Computed values

| Crystal | Symmetry | Case | Method | Remark | Result |
|---|---|---|---|---|---|
| splitting of surface-bound ScCl₃ into surface-bound ScCl₂ and Cl on the Al/Sc-terminated (111) face of Al₃Sc already carrying 3.4 CH₃CH(CH₂)CH₃ adsorbates per square nanometer | - | cell cross-section 1.16 nm^2 | RPBE//rev-vdW-DF2 | the saddle has no imaginary mode on a rigid slab; the layer rearranges into a higher form than its reference, and a lower one may exist | energy of the transition state relative to the gas-phase reactant 1.14 eV; energy of the transition state less that on the clean surface, both relative to the gas 2.26 eV |
| gas-phase ligand exchange Ni(Me-amd)2 + BH3 → NiH(Me-amd) + BH2N(C(CH3)(NCH3))(CH3) | - | Me-amd: N,N'-dimethylacetamidinate | PBE0-D3(BJ) on a saddle from the learned potential OrbMol-v2 | not checked against measurements; DFT didn't confirm this saddle | transition-state electronic energy relative to the separated reactants (triplet path, step 2 of 2) -78.5 kJ/mol |
| reaction Rh(hfac)(CO)2(g) + 9/2 H2(g) + 3/2 O2(g) → Rh(s) + CF3CHO(g) + CO2(g) + 3 CO(g) + CH4(g) + H2O(g) + 3 HF(g) | - | hfac: hexafluoroacetylacetonate | rev-vdW-DF2 | this method missed its lab check, putting depositions too far uphill | electronic reaction energy -6.33 eV; reaction free energy with each gas at 1 bar (200 °C) -8.60 eV; reaction free energy with each gas at 1 bar (300 °C) -9.16 eV; reaction free energy with each gas at 1 bar (400 °C) -9.70 eV |
| gas-phase abstraction reaction of B(CH₃)₃ with NH₂ to give B(CH₂)(CH₃)₂ and NH₃ | - | - | CCSD(T)//ωB97X-D3(BJ) | the same calculation in ωB97M-V missed its lab check on activation energies | activation enthalpy at 298 K (from separated reactants, doublet path) 26.5 kJ/mol |
| amorphous gallium zinc oxide with an atomic Ga:Zn ratio of 1:1 | - | O atom (bonded to 2 Ga and 1 Zn; 2.28 Å from the defect) at an O vacancy with one H 2.2 Å away (charge -1; as H on metal; the missing O was bonded to 1 Ga and 3 Zn; the metals nearest to the vacant site are Zn at 1.5 Å, Zn at 1.9 Å, Zn at 2.1 Å, Ga at 2.3 Å and Ga at 3.4 Å) | LAK on r²SCAN geometries | such values missed their lab check; a learned potential made the glass; the structure isn't a minimum in HSE06; metals trap two of the electrons | quadrupole coupling C_Q of ¹⁷O 4.34 MHz |
| interstitial oxygen near the interface between amorphous Al₂O₃ and the underlying amorphous In₃GaZn₂O₈ | - | 2.7 Å into the amorphous In3GaZn2O8 from interface 1, bonded to 1 In + 1 O + 1 Zn at charge +1, bonded to 2 Ga + 1 In at charge -2 | TASK | one site in one model; the defect moves or rebonds away from this site; not converged with the cell's size; the same calculation in HSE06 missed its lab check | effective correlation energy U (charge -1) -0.81 eV |
| amorphous indium gallium oxide with an atomic In:Ga ratio of 1:5 | - | O atom (bonded to 2 In and 2 Ga; 2.69 Å from the defect) at an O vacancy holding two H (charge +2; as one H on metal and a hydroxyl; the missing O was bonded to 3 Ga; nearest metals Ga at 1.9 Å, Ga at 2.2 Å, Ga at 2.3 Å, In at 3.5 Å and Ga at 3.7 Å) | LAK on r²SCAN geometries | such values missed their lab check; a learned potential made the glass | quadrupole coupling C_Q of ¹⁷O -1.87 MHz |
| amorphous indium gallium oxide with an atomic In:Ga ratio of 1:2 | - | Ga atom (bonded to 5 O; 2.66 Å from the defect) at an O vacancy holding one H (charge +1; as H on metal; the missing O was bonded to 2 Ga; nearest metals Ga at 1.8 Å, Ga at 2.0 Å, Ga at 2.7 Å, In at 3.3 Å and In at 3.6 Å) | LAK on r²SCAN geometries | such values missed their lab check; a learned potential made the glass | quadrupole coupling C_Q of ⁷¹Ga 16.3 MHz |
| ordered GeSe₀.₂₅S₀.₇₅ | P-1, No. 2 | Sb replacing S, ordered compound, not a random alloy, Wyckoff site 2i, 3 × Ge at d_avg = 2.44 Å | DD-RSH-CAM | may be too deep; a charge may not be stable; this method missed its lab check on levels | emission width at 300 K (electron capture at charge 0) 0.26 eV |
| a single Ir adatom at a B step (with a triangular microfacet), with Ta in every second site of its edge, of Ir(111) | - | - | transition-state theory on r²SCAN+rVV10 | this method missed its lab check on barriers; the added element's arrangement is assumed | rate per path of hopping on the terrace (25 °C) 67000 s⁻¹; rate per path of hopping on the terrace (100 °C) 2.2e+06 s⁻¹ |
| ZB GaAs | - | C interstitial defect, charge state +1, C_2v symmetry | DFT-r2SCAN | - | bond length C-Ga (at the defect, 64-site cell, one k-point) 1.889 Å; net spin moment 1 μB |
| adsorbate-free Ag(111) surface | - | ordered monolayer of the amine C18H39N (R-NH2 → RNH2*, R = octadecyl), packing density 5.56 molecules/nm², 2 per supercell | rev-vdW-DF2 | not checked against measurements; not every molecule is bonded to the surface | reaction energy per molecule (from the uncoated surface and the gas, negative if favourable) -1.97 eV; reaction energy per area (from the uncoated surface and the gas, negative if favourable) -11.0 eV/nm² |
| cassiterite (SnO₂) | - | C replacing O, charge state -1, C_2v symmetry | RPBE at r²SCAN's lattice | - | mean distance from C to 3 Sn neighbours (for the defect's C) 2.067 Å |
| baddeleyite (ZrO₂) | - | F replacing O next to Ti replacing Zr, charge 0, spin 1/2, on the O site with 3 Zr at a mean 2.09 Å, about C1 symmetry, nucleus: Zr with 7 O at 2.06 to 2.29 Å, 3.38 Å from the atom with the most spin | PBEsol on HSE06 geometries | hardly checked against measurements for such a metal; the isotropic part is numerically unsure by about 3 MHz; the isotropic part lacks core polarization | isotropic ⁹¹Zr hyperfine coupling a -5.70 MHz |
| gaseous S(OH)(OtBu) | - | name: (tert-butoxo)(hydroxo)sulfur | binary-encounter-Bethe (BEB) theory on Hartree-Fock orbitals with an ωB97M-V threshold | not checked against measurements | total electron-impact ionization cross section at 10 eV 0.270 Å²; total electron-impact ionization cross section at 12 eV 0.654 Å²; total electron-impact ionization cross section at 15 eV 1.72 Å²; total electron-impact ionization cross section at 20 eV 4.98 Å²; total electron-impact ionization cross section at 30 eV 10.3 Å²; total electron-impact ionization cross section at 50 eV 15.2 Å² |
| SiH₃SiHSiH₃ on Ni/Si-terminated NiSi(111) with preadsorbed acac (1.9 nm⁻²) | - | 1.54 nm² cell, acac: acetylacetonate | optB88-vdW//rev-vdW-DF2 | the same calculation in rev-vdW-DF2 missed its lab check on clean surfaces; the clean surface's cell may differ in width | change in adsorption energy from the clean surface (positive if weaker) 0.24 eV |
| monoclinic HfO2 | P21/c | La on Hf's site next to interstitial Cu, net spin 0 μB at charge +2 and 1 μB at charge +1, in a metastable form at charge +1 | HSE06 + one-dimensional multiphonon theory | the host also self-traps holes; such values missed their lab check badly, and real capture can be far faster | direct multiphonon capture cross-section at 300 K (hole capture at charge +1) 2.2e-17 cm²; direct multiphonon capture cross-section at 150 K (hole capture at charge +1) 3.4e-18 cm²; direct multiphonon capture cross-section at 450 K (hole capture at charge +1) 4.6e-17 cm²; direct multiphonon capture coefficient at 300 K (hole capture at charge +1) 1.4e-10 cm³/s; activation energy of the capture cross-section near 300 K (hole capture at charge +1) 0.06 eV |
| gas-phase ligand exchange Sc(acac)3 + BH3 → ScH(acac)2 + BH2OC(CH3)(CHC(CH3)(O)) | - | acac: acetylacetonate | r²SCAN-D4//ωB97X-D3(BJ) | not checked against measurements | transition-state enthalpy at 298 K (relative to the separated reactants, singlet path, step 2 of 2) 93.5 kJ/mol |
| MgO | Fm-3m, No. 225 | Zr replacing Mg, net magnetization 1 μB (q = +1), 2 μB (q = 0) | DD-r²SCAN | such values missed their lab check | relaxation energy (charge +1, from the geometry of charge 0) 1.31 eV; Huang Rhys factor (charge +1, from the geometry of charge 0) 16; effective phonon energy (charge +1, along the +1/0 configuration coordinate) 78 meV; relaxation energy (charge 0, from the geometry of charge +1) 1.31 eV; Huang Rhys factor (charge 0, from the geometry of charge +1) 16; effective phonon energy (charge 0, along the +1/0 configuration coordinate) 77 meV |
| a free-standing (110) film of 6 cation layers cut from rutile (P42/mnm) TiO2 | - | 2×1 cell, bare, doped with 1 La for Ti and 1 F for O per 38 Å² cell, dopants in the middle layers | r²SCAN+rVV10 | not checked against measurements | mean effective coordination number of La 5.4; mean bond length of La 2.302 Å; mean Bader charge of La 2.14 e; mean number of cations bound to F 2; mean bond length of F 2.060 Å; mean Bader charge of F -0.76 e |
| breaking of the silicon-silicon bond in Si(SiH₃)(OH)₂-SiH₃ (a molecular model of silicon) by HF under aqueous conditions | - | associative pathway, 2 additional explicit waters, etchant concentration 1 mol/L | LC-ωPBE-D3(BJ)/SMD//B3LYP-D4 | this method missed its lab check | Gibbs energy of the reactant complex relative to the separated reactants (25 °C) 19.9 kJ/mol; Gibbs energy of the first transition state relative to the separated reactants (Si-F forms and 2 H transfers, 25 °C) 62.7 kJ/mol; Gibbs energy of the intermediate relative to the separated reactants (adduct, 25 °C) 58.8 kJ/mol; Gibbs energy of the second transition state relative to the separated reactants (Si-Si breaks and 2 H transfers, 25 °C) 99.7 kJ/mol; Gibbs energy of the product complex relative to the separated reactants (25 °C) -101.5 kJ/mol |
| 2H-AlN | - | Co replacing Al, charge 0, spin 2, about Cs symmetry, nucleus: Al with 4 N at 1.89 to 1.90 Å, 3.11 Å from the atom with the most spin, mean of 2 alike | DFT-HSE06 | the isotropic part lacks core polarization | isotropic ²⁷Al hyperfine coupling a 3.56 MHz; axial ²⁷Al hyperfine coupling b (A∥ = a + 2b) 0.76 MHz |
| amorphous indium zinc oxide with an atomic In:Zn ratio of 1:3 | - | Zn atom (with a share of the trapped electrons; neighbours O at 1.98, 1.98 and 2.00 Å; nearest metal In at 2.82 Å; 3.89 Å from the defect) at interstitial H (charge -1; as a hydroxyl; nearest metals Zn at 2.4 Å, Zn at 2.7 Å, Zn at 2.7 Å, In at 2.8 Å and In at 2.9 Å) | HSE06 ΔSCF on r²SCAN geometries | not checked against measurements; a learned potential made the glass; it may ionize in a larger cell; metals trap two of the electrons, and in HSE06 such forms are almost never as stable as charge +1; includes a lasting rearrangement of the glass; without the cell's charged background, about 0.2 eV higher per unit of positive charge | core-level Zn 2p binding-energy shift (relative to its element's mean in the defect-free film) -0.33 eV |
| rhombohedral LiNbO₃ | R3c, No. 161 | Sc replacing Li | DFT-r2SCAN | - | unpaired electrons (charge +2) 0.0; unpaired electrons (charge +1) 1 |
| beta-Ga₂O₃ | C2/m, No. 12 | Hf replacing Ga next to Zn replacing Ga, charge +1, spin 1/2, on the Ga site with 4 O at a mean 1.84 Å and the Ga site with 6 O at a mean 2.00 Å, about C1 symmetry, nucleus: Ga with 6 O at 1.92 to 2.06 Å, 2.02 Å from the atom with the most spin | r²SCAN on HSE06 geometries | the sign means little, as η is near 1 | quadrupole coupling eQVzz/h of ⁶⁹Ga 9.56 MHz |
| isolated Mo atom adsorbed on Cu(100) covered by two pseudomorphic Pd overlayers | - | - | DFT-PBEsol | the same calculation in r2SCAN+rVV10 missed its lab check on metal adatoms; the adatom is partly embedded, or the surface buckles under it; probably depends on the cell's size; functionals disagree on its spin; the added element's arrangement is assumed | adsorption energy from the free atom (negative if bound) -6.865 eV |
| reaction N2H4* → 2 NH2* on Mo(110) precovered with 1.1 PhMe per nm² | - | cell cross-section 1.75 nm^2 | harmonic transition-state theory on rev-vdW-DF2 | this method missed its lab check on clean surfaces' barriers; any barrier to entering the layer is left out | log10 of the reaction probability per collision from the gas (300 °C, if the layer doesn't block it) 0.0 |
| InGaZnO₄ | P2/m, No. 10 | Li replacing Zn next to a F interstitial defect, no cation disorder, net spin moment 3 μB in charge state +1 and 2 μB in charge state 0, charge state 0 being a metastable configuration | HISS | the same atoms are lower as another defect; from an extrapolated curve; such barriers missed their lab check, and real ones can be far lower | classical capture barrier from the configuration-coordinate curves (electron capture at charge +1) 0.63 eV; Marcus capture barrier (electron capture at charge +1) 0.64 eV; classical capture barrier from the configuration-coordinate curves (hole capture at charge 0) 0.07 eV; Marcus capture barrier (hole capture at charge 0) 0.08 eV |
| zinc-blende GaP | F-43m | P on Ga's site, charge +1, spin 1/2, about C3v symmetry, nucleus: Ga with 4 P at 2.35 to 2.43 Å, 4.57 Å from the atom with the most spin, mean of 6 alike | DFT-HSE06 | - | net spin on the atom (in its Voronoi cell) 0.001 electrons; net p spin on the atom (in its PAW sphere) -0.001 electrons; net d spin on the atom (in its PAW sphere) 0.001 electrons |
| polar orthorhombic Hf₀.₇₅Zr₀.₂₅O₂ (space group 29) with cation-site Gd at 6.25% and compensating O vacancies on 1.56% of the O sublattice | - | stress-free, single Hf₂₃Zr₇Gd₂O₆₃ special quasirandom structure, collective polarization reversal through the Pbcm intermediate with oxygen crossing the cation planes | HSE06 on r²SCAN+rVV10 geometries | 4f levels left out | computed band gap (at the transition state) 4.86 eV |
| the reaction AlH(N(CH3)3)* → AlH* + N(CH3)3* on Al-terminated NiAl(100) | - | - | RPBE//rev-vdW-DF2 | only an estimate, as no saddle converged | activation barrier from the adsorbed reactant 0.83 eV |
| the aqueous cleavage of the Ti-O bond of Ti(OH)3-OSi(OH)3 (a cluster model of a silicate of Ti) by H3PO4 | - | 3 further explicit waters, etchant at 1 mol/L, a path on which the metal first binds the new group | LC-ωPBE-D3(BJ)/SMD//B3LYP-D4 | this method missed its lab check; includes the metal's uptake of water; the metal may hold too few waters; forms with a further bridge, which can be much lower, were left out | Gibbs energy of the third intermediate relative to the separated reactants (with the bond whole and a new group other than water on the metal, 25 °C) -7.7 kJ/mol; Gibbs energy of the fourth transition state relative to the separated reactants (Ti-O breaks, 25 °C) 6.3 kJ/mol; Gibbs energy of the product complex relative to the separated reactants (25 °C) -15.9 kJ/mol |